DFT results

Within DFT (LDA), magnesium iron telluride (Mg3FeTe4) in P-4m2 is found to have a ΔE_f of -0.49 eV per atom.

CaCuOSe in Pmmm was studied in MACE-MPA-0 (machine-learned potential) (remark: without LO-TO splitting), where its maximum zone-center phonon frequency (no LO-TO splitting) equals 364 1/cm.

SnNCl in P3m1 (-3% [1-100] uniaxial strain) was studied in GW (G0W0 from PBE), where its computed bandgap energy equals 1.85 eV.

Within rev-vdW-DF2, ScInGaAlO6 in R3 is found to have a computed bandgap energy of 3.05 eV.

Within DFT (LDA), NbNBr in Pmn21 is found to have a N(E) within ~0.2 eV of E_F of 0.455 states/eV per atom.

Within DFT-PBE, Cs2NbF6 in P-3m1 (remark: doubtful: it includes the strain energy of another functional's geometry) is found to have a ΔE_f of -2.98 eV per atom.

magnesium cadmium zinc telluride (Mg2Cd3ZnTe6) in C222 (+0.5% [100] uniaxial strain) was studied in DFT (r2SCAN), where its computed bandgap energy equals 1.79 eV.

intermetallic MnFePtNi9 in Amm2 (biaxial ε_∥ = +2.4%, (001) plane) was studied in DFT-PBEsol, where its atomic volume equals 11.4 Å³/atom.

Within HSE06@PBE, ZnGeO2 in C2/m (at 4.5 GPa) is found to have a computed bandgap energy of 2.54 eV.

When In0.5Al0.5N (alloy, wurtzite, P63mc) is measured, the optical gap is 2.56 eV (film, sputtered on sapphire, degenerate n-type 10^20-10^21 cm-3, Burstein-Moss shifted). Within DFT-PBEsol, ordered In0.5Al0.5N in Cm (biaxial ε_∥ = +1.6%, (001) plane) is found to have a computed bandgap energy of 1.09 eV.

A 2D sheet of cadmium bromide (CdBr2) (keeping the CdCl2 lattice) was studied in GLLB-SC, where its computed bandgap energy equals 5.38 eV.

barium strontium bismuth oxide (BaSrBi4O12) in P2/m was studied in MACE-MPA-0+D3(BJ) (machine-learned potential), where its atomic volume equals 17.2 Å³/atom.

ordered Sn0.5Si0.5O2 in Cmmm was studied in DFT-PBE, where its a-axis lattice constant equals 6.328 Å, its b equals 6.506 Å, its c lattice constant equals 2.979 Å, its density ρ equals 5.708 g/cm³, its average nearest-neighbour interatomic distance equals 1.854 Å and its shortest Sn–X distance (X in the first shell) equals 2.037 Å.

In experiments on SnO2 (phase not stated), the band gap is 3.5 eV (approximate value, undoped n-type). Within hybrid DFT (HSE06), tin oxide (SnO2) in P3221 is found to have a computed bandgap energy of 3.41 eV.

NbPBr in P-6m2 (under biaxial strain of +1.5% in the (0001) plane, other dimensions fixed) was studied in PBE+D3(BJ), where its average nearest-neighbour interatomic distance equals 2.587 Å, its shortest P–X distance (X in the first shell) equals 2.509 Å and its longest center-to-vertex distance in the P coordination polyhedron equals 2.509 Å.

Within PW91, Si4GeC3 in P-43m is found to have an atomic volume of 13.1 Å³/atom.